* baddeleyite-type hafnium dioxide, S(O)–Sn(Hf), charge -1, spin 1/2, on the O site with 3 Hf at a mean 2.08 Å, about C1 symmetry: PBEsol on HSE06 geometries (remark: this charge is never the stable one) net spin on all the Hf atoms 0.14 electrons, net spin on all the O atoms 0.41 electrons, net spin on all the S atoms 0.15 electrons, net spin on all the Sn atoms 0.30 electrons
* HfZrO4 (space group Pc), W on Hf's site next to a vacancy of O, polar orthorhombic phase, Hf and Zr in alternate (001) planes, charge 0, spin 1, on the O site with 2 Hf and 2 Zr at a mean 2.19 Å, about C1 symmetry: r2SCAN on HSE06 geometries net spin on all the Hf atoms 0.01 electrons, net spin on all the O atoms 0.39 electrons, net spin on all the W atoms 1.56 electrons, net spin on all the Zr atoms 0.03 electrons